Relaxed structures from a DFT study of a regular Si-O bond near the interface of SiO2 on GaN(1-100)

They can include metastable forms and reference structures, such as a clean host or a free molecule. Learned potentials proposed many of the starting structures, and made any amorphous part.

A reaction's end (Ga80H6N80O71Si35), relaxed in HSE06:
272
Lattice="12.7344 0 0 0 10.3688 0 -0.7418 0.9081 25.2844" pbc="T T T"
N 10.888 4.717 0.402
Ga 10.907 2.744 0.573
Ga 10.933 7.951 0.62
Ga 1.387 8.068 0.634
N 10.852 9.908 0.629
N 1.469 10.057 0.596
Ga 1.405 2.818 0.667
N 7.707 4.634 0.694
N 1.398 4.771 0.659
N 4.581 4.866 0.668
Ga 7.736 8.041 0.664
Ga 4.597 2.905 0.799
Ga 4.55 8.09 0.812
N 4.623 10.041 0.812
Ga 7.734 2.718 0.92
N 7.7 10.01 0.876
Ga 12.519 0.261 1.479
N 12.512 2.209 1.55
Ga 9.336 5.385 1.526
Ga 12.48 5.443 1.452
Ga 2.962 5.503 1.6
N 9.34 7.332 1.585
N 12.533 7.394 1.574
Ga 9.347 0.234 1.697
Ga 2.99 0.309 1.68
N 9.406 2.176 1.697
N 2.982 2.257 1.664
Ga 6.179 5.454 1.663
N 2.919 7.445 1.671
N 6.168 7.396 1.665
Ga 6.154 0.291 1.814
N 6.12 2.228 1.814
N 12.501 4.804 3.323
N 12.524 9.991 3.348
Ga 12.509 2.843 3.39
N 2.968 4.829 3.427
N 9.35 4.792 3.387
Ga 9.352 7.992 3.419
Ga 12.519 8.027 3.401
Ga 9.375 2.842 3.492
Ga 2.966 2.874 3.486
N 6.163 4.82 3.487
Ga 2.941 8.047 3.493
Ga 6.171 8.023 3.5
N 9.355 9.949 3.49
N 2.967 10.004 3.481
Ga 6.158 2.872 3.588
N 6.158 9.971 3.583
Ga 1.348 0.269 4.342
N 1.353 2.223 4.348
Ga 1.344 5.447 4.316
Ga 10.942 5.437 4.316
N 10.944 7.386 4.347
Ga 7.781 0.249 4.423
Ga 10.96 0.244 4.351
Ga 4.547 0.269 4.427
N 4.542 2.221 4.424
N 7.785 2.207 4.419
N 10.961 2.199 4.381
Ga 7.782 5.442 4.37
Ga 4.552 5.462 4.378
N 1.344 7.398 4.372
N 4.551 7.406 4.379
N 7.78 7.385 4.379
Ga 7.78 2.85 6.243
Ga 10.937 2.847 6.207
Ga 1.356 2.852 6.187
Ga 4.559 2.859 6.24
N 1.351 4.806 6.16
N 4.569 4.81 6.206
N 7.782 4.8 6.201
N 10.927 4.799 6.16
Ga 1.352 8.032 6.203
Ga 4.565 8.032 6.216
Ga 7.788 8.029 6.212
Ga 10.937 8.027 6.184
N 1.355 9.989 6.176
N 4.557 9.984 6.235
N 7.779 9.98 6.239
N 10.944 9.981 6.186
Ga 2.947 0.255 7.102
Ga 6.168 0.259 7.112
Ga 12.517 0.255 7.12
N 2.95 2.208 7.094
N 6.173 2.213 7.119
N 12.513 2.207 7.122
Ga 2.95 5.445 7.084
Ga 6.183 5.444 7.106
Ga 9.365 5.438 7.137
Ga 12.5 5.441 7.106
N 2.952 7.392 7.088
N 6.186 7.392 7.08
N 9.375 7.392 7.149
N 12.499 7.392 7.13
Ga 9.37 10.621 7.138
N 9.363 2.209 7.166
Ga -0.236 2.848 8.949
Ga 2.963 2.852 8.915
Ga 6.179 2.858 8.948
N -0.259 4.798 8.942
N 2.953 4.802 8.911
N 6.203 4.803 8.935
Ga 2.963 8.015 8.93
Ga 6.2 8.034 8.909
N 2.952 9.969 8.915
N 6.178 9.985 8.923
Ga 9.35 2.851 9.006
N 9.366 4.801 8.981
Ga -0.243 8.031 8.971
Ga 9.388 8.028 8.993
N -0.231 9.984 8.954
N 9.365 9.986 8.973
N 4.607 7.395 9.74
N 1.367 2.177 9.799
N 4.571 2.192 9.791
Ga 1.349 5.456 9.82
Ga 4.576 5.456 9.792
N 1.339 7.397 9.826
Ga 1.385 10.593 9.849
Ga 4.556 10.609 9.803
Ga 7.746 10.637 9.847
N 7.746 2.227 9.929
N 10.936 2.211 9.945
Ga 7.778 5.426 9.909
N 7.789 7.379 9.852
Ga 10.94 10.614 9.904
Ga 10.927 5.438 9.954
N 10.952 7.395 10.013
Ga 4.57 2.836 11.597
Ga 1.384 2.858 11.575
N 1.309 4.779 11.609
N 4.609 4.757 11.572
Ga 4.552 8.028 11.592
N 4.543 9.991 11.601
N 7.735 9.99 11.648
Ga 1.471 7.989 11.689
Ga 7.786 8.039 11.653
N 1.389 9.948 11.684
Ga 7.716 2.866 11.784
Ga 10.935 2.881 11.774
N 7.801 4.808 11.775
N 10.896 4.834 11.829
N 10.949 9.952 11.755
Ga 10.972 8.001 11.896
N 3.037 7.274 12.3
Ga 2.992 5.446 12.434
N 2.959 2.241 12.474
N 6.192 7.368 12.486
Ga -0.171 10.583 12.543
N -0.159 2.147 12.607
N 9.337 2.161 12.632
Ga 6.121 5.411 12.579
Ga 3.004 10.599 12.647
Ga 6.111 10.584 12.57
Ga 9.304 10.589 12.601
N 6.103 2.173 12.696
Ga -0.168 5.356 12.714
N 9.318 7.442 12.787
Ga 9.315 5.46 12.853
N -0.101 7.337 12.909
H 9.338 2.443 13.612
O 2.826 4.56 14.011
Si 2.91 2.975 14.077
O 6.056 4.468 14.14
Si 6.098 8.035 14.102
O 5.934 9.618 14.091
H 3.015 10.3 14.145
Si 0.072 2.756 14.233
O -0.258 4.315 14.235
O 9.121 9.796 14.203
Si 5.779 2.906 14.292
O -0.124 9.58 14.298
Si 8.99 8.213 14.388
Si 0.398 7.963 14.478
O 4.793 7.22 14.609
O 1.998 8.022 14.619
O 9.305 5.044 14.659
O 1.56 2.377 14.759
O 4.276 2.503 14.776
O 7.509 7.663 14.827
O 11.812 1.798 15.111
H -0.389 10.103 15.068
Si 3.415 7.635 15.327
O 6.652 2.213 15.435
O 10.081 7.861 15.499
O -0.138 7.316 15.851
H 9.997 7.067 16.037
O 3.89 8.969 16.119
Si 9.282 4.62 16.202
O 3.075 6.384 16.283
O 10.319 3.414 16.456
Si 11.357 2.23 16.607
O 7.867 4.075 16.737
Si 7.217 2.609 16.884
O 8.22 1.383 17.112
O 9.69 5.798 17.266
O 10.748 0.942 17.37
O -0.065 2.743 17.377
Si 0.039 7.563 17.462
O 0.488 9.121 17.585
Si 3.931 9.209 17.694
Si 2.786 6.439 17.861
O 2.816 10.35 17.994
O 1.18 6.583 18.061
Si 9.335 1.007 18.176
O 6.24 2.693 18.153
O 11.425 7.328 18.297
O 5.338 9.644 18.335
O 3.549 7.777 18.378
O 3.383 5.135 18.572
Si 1.387 9.966 18.643
Si 10.079 6.516 18.678
Si 0.348 2.475 18.915
O 8.971 10.002 18.871
O 0.617 0.905 19.127
O 8.871 7.481 19.131
O 9.424 2.218 19.25
O 1.629 3.34 19.218
O 4.133 2.741 19.534
Si 3.052 3.918 19.584
Si 5.714 2.477 19.657
O 11.903 2.955 19.885
Si 8.551 8.856 19.913
O 1.714 9.006 19.871
Si 5.639 9.805 19.931
O 10.372 5.569 19.966
O 5.983 0.987 20.201
O 6.972 8.949 20.292
Si 10.51 2.378 20.444
O 6.403 3.449 20.751
O 4.292 9.394 20.754
O 10.795 0.891 20.964
O 3.097 7.082 20.983
Si 2.844 8.665 20.967
O 3.031 4.482 21.087
O 8.087 5.4 21.175
O 9.481 9.003 21.236
O 5.348 5.783 21.256
Si 9.671 5.066 21.35
O 9.916 3.467 21.47
Si 6.624 4.82 21.564
Si 3.763 5.794 21.642
O 12.07 8.992 21.793
Si 10.714 9.89 21.816
O 2.057 9.078 22.294
O 10.303 5.724 22.716
Si 0.556 9.276 22.852
O 0.315 10.872 23.132
O 6.656 4.71 23.18
O 3.43 5.781 23.224
O 10.528 10.419 23.319
O 2.632 0.934 23.831
O 8.216 11.067 23.802
O 8.252 6.62 23.938
O 5.429 11.108 23.87
Si 9.856 6.467 24.1
O 5.612 6.852 24.135
O 0.473 8.42 24.206
Si 9.746 1.052 24.277
Si 1.099 1.309 24.26
O 10.101 2.611 24.345
Si 6.878 5.885 24.259
O 10.421 7.926 24.342
O 0.777 2.868 24.352
Si 4.032 6.652 24.423
H 7.03 8.765 24.432
Si 6.865 1.196 24.523
Si 4.034 1.335 24.491
O 4.086 2.927 24.54
O 3.467 8.127 24.54
O 6.971 2.766 24.639
H 0.693 6.026 24.983
